Computed values

Q: What does DFT (r2SCAN) give for Ir₂ZrCa (space group No. 123)?
A: The average Bader volume of Ca is 12.5 Å^3, the average Bader volume of Zr is 11.9 Å^3 and the average Bader volume of Ir is 25.5 Å^3.

Q: What does DFT (r2SCAN) give for Sn₄PtCa (space group No. 11)?
A: The average Bader volume of Ca is 15.4 Å^3, the average Bader volume of Pt is 25.5 Å^3 and the average Bader volume of Sn is 27.1 Å^3.

Q: What does DFT (r2SCAN) give for Ga₂Sc (space group No. 74)?
A: The average Bader volume of Sc is 12.3 Å^3 and the average Bader volume of Ga is 20.4 Å^3.

Task: estimate the DFT (r2SCAN) result for Pt₅Y₂B (space group No. 8).
Answer: average Bader volume of Y 14.2 Å^3, average Bader volume of Pt 22.0 Å^3 and average Bader volume of B 6.4 Å^3

Task: estimate the DFT (r2SCAN) result for InAg₃Sr (space group No. 8).
Answer: average Bader volume of Sr 20.6 Å^3, average Bader volume of Ag 24.8 Å^3 and average Bader volume of In 26.9 Å^3

Q: What does DFT (r2SCAN) give for InPdTi (space group No. 63)?
A: The average Bader volume of Ti is 12.4 Å^3, the average Bader volume of Pd is 19.6 Å^3 and the average Bader volume of In is 20.3 Å^3.

Q: What does r2SCAN+rVV10 give for C14H10Br3N5O4 (space group P-1)?
A: The average Bader volume of C is 8.8 Å^3, the average Bader volume of H is 3.5 Å^3, the average Bader volume of O is 17.6 Å^3, the average Bader volume of N is 14.4 Å^3 and the average Bader volume of Br is 34.3 Å^3.

Q: What does r2SCAN+rVV10 give for TiHgCs₂S₄ (space group No. 70)?
A: The average Bader volume of Cs is 38.8 Å^3, the average Bader volume of Hg is 24.9 Å^3, the average Bader volume of Ti is 9.9 Å^3 and the average Bader volume of S is 35.3 Å^3.

Q: What does r2SCAN+rVV10 give for AgICl₅ (space group No. 2)?
A: The average Bader volume of Ag is 17.1 Å^3, the average Bader volume of I is 26.2 Å^3 and the average Bader volume of Cl is 30.1 Å^3.

Q: What does DFT (r2SCAN) give for Ti6PdAu (space group Pm-3)?
A: The average Bader volume of Ti is 12.9 Å^3, the average Bader volume of Pd is 25.9 Å^3 and the average Bader volume of Au is 27.4 Å^3.

Task: estimate the r2SCAN+rVV10 result for Hg₂RbCl₅ (space group No. 11).
Answer: average Bader volume of Rb 29.4 Å^3, average Bader volume of Hg 23.2 Å^3 and average Bader volume of Cl 30.4 Å^3

Q: What does r2SCAN+rVV10 give for Re₂KO₄F₇ (space group No. 13)?
A: The average Bader volume of K is 18.5 Å^3, the average Bader volume of Re is 8.9 Å^3, the average Bader volume of O is 15.2 Å^3 and the average Bader volume of F is 13.5 Å^3.

Task: estimate the r2SCAN+rVV10 result for CsScIn2Br6 (space group P21/c).
Answer: average Bader volume of Cs 41.1 Å^3, average Bader volume of Sc 10.4 Å^3, average Bader volume of In 32.6 Å^3 and average Bader volume of Br 37.9 Å^3

Task: estimate the r2SCAN+U result for ScCuAgCl₆ (space group No. 15).
Answer: average Bader volume of Ag 20.1 Å^3, average Bader volume of Cu 10.8 Å^3, average Bader volume of Sc 9.7 Å^3 and average Bader volume of Cl 28.0 Å^3

Q: What does DFT (r2SCAN) give for Ca2GaAl (space group P4/mmm)?
A: The average Bader volume of Ca is 14.9 Å^3, the average Bader volume of Ga is 34.1 Å^3 and the average Bader volume of Al is 35.8 Å^3.

Q: What does DFT (r2SCAN) give for Ni₂Sb (space group No. 129)?
A: The average Bader volume of Ni is 11.8 Å^3 and the average Bader volume of Sb is 19.3 Å^3.

Q: What does DFT (r2SCAN) give for NbPrBa₂O₆ (space group No. 14)?
A: The average Bader volume of Ba is 23.6 Å^3, the average Bader volume of Pr is 16.6 Å^3, the average Bader volume of Nb is 8.9 Å^3 and the average Bader volume of O is 14.6 Å^3.

Q: What does DFT (r2SCAN) give for Ti5Ta4Nb2 (space group P-1)?
A: The average Bader volume of Ti is 14.2 Å^3, the average Bader volume of Ta is 20.9 Å^3 and the average Bader volume of Nb is 20.1 Å^3.

Q: What does DFT (r2SCAN) give for Sn₅Pt₃Ca₂ (space group No. 36)?
A: The average Bader volume of Ca is 13.6 Å^3, the average Bader volume of Pt is 26.6 Å^3 and the average Bader volume of Sn is 22.6 Å^3.

Q: What does r2SCAN+rVV10 give for PuCuRbTe₃ (space group No. 63)?
A: The average Bader volume of Rb is 28.6 Å^3, the average Bader volume of Cu is 16.4 Å^3, the average Bader volume of Pu is 21.5 Å^3 and the average Bader volume of Te is 43.5 Å^3.

Task: estimate the r2SCAN+rVV10 result for La₄SbAsS₂ (space group No. 10).
Answer: average Bader volume of La 23.3 Å^3, average Bader volume of Sb 40.6 Å^3, average Bader volume of As 35.2 Å^3 and average Bader volume of S 30.0 Å^3

Task: estimate the DFT (r2SCAN) result for CuRh₄Sc₅ (space group No. 123).
Answer: average Bader volume of Sc 10.4 Å^3, average Bader volume of Rh 23.3 Å^3 and average Bader volume of Cu 21.2 Å^3

Q: What does DFT (r2SCAN) give for AlZn₂La₆ (space group No. 71)?
A: The average Bader volume of La is 30.9 Å^3, the average Bader volume of Zn is 27.5 Å^3 and the average Bader volume of Al is 38.4 Å^3.

Q: What does r2SCAN+rVV10 give for SiF₄ (tetrafluorosilane) (space group No. 217)?
A: The average Bader volume of Si is 2.6 Å^3 and the average Bader volume of F is 16.7 Å^3.

Task: estimate the r2SCAN+rVV10 result for SrEuZnTe3 (space group Cmcm).
Answer: average Bader volume of Sr 21.2 Å^3, average Bader volume of Eu 21.3 Å^3, average Bader volume of Zn 16.7 Å^3 and average Bader volume of Te 45.3 Å^3

Q: What does DFT (r2SCAN) give for ScCu2Al2 (space group I4/mmm)?
A: The average Bader volume of Sc is 12.3 Å^3, the average Bader volume of Cu is 23.9 Å^3 and the average Bader volume of Al is 9.7 Å^3.

Q: What does DFT (r2SCAN) give for RaBeH4 (space group Ama2)?
A: The average Bader volume of Ra is 31.7 Å^3, the average Bader volume of Be is 2.2 Å^3 and the average Bader volume of H is 13.3 Å^3.

Q: What does DFT (r2SCAN) give for Li4TaNb3O12 (space group R3)?
A: The average Bader volume of Li is 3.1 Å^3, the average Bader volume of Ta is 9.2 Å^3, the average Bader volume of Nb is 9.1 Å^3 and the average Bader volume of O is 13.6 Å^3.

Q: What does r2SCAN+rVV10 give for Sc₂SbTe (space group No. 123)?
A: The average Bader volume of Sc is 12.3 Å^3, the average Bader volume of Sb is 38.5 Å^3 and the average Bader volume of Te is 37.2 Å^3.

Q: What does DFT (r2SCAN) give for Ni₅ScB₂ (space group No. 71)?
A: The average Bader volume of Sc is 10.1 Å^3, the average Bader volume of Ni is 11.2 Å^3 and the average Bader volume of B is 8.5 Å^3.

Q: What does r2SCAN+U+rVV10 give for (NH4)2Cu3(PO3F)4 (space group P21/c)?
A: The average Bader volume of N is 15.2 Å^3, the average Bader volume of H is 2.4 Å^3, the average Bader volume of Cu is 10.2 Å^3, the average Bader volume of P is 2.8 Å^3, the average Bader volume of O is 14.7 Å^3 and the average Bader volume of F is 15.3 Å^3.

Task: estimate the DFT (r2SCAN) result for IrCoFe₄ (space group No. 12).
Answer: average Bader volume of Fe 11.0 Å^3, average Bader volume of Co 11.9 Å^3 and average Bader volume of Ir 18.0 Å^3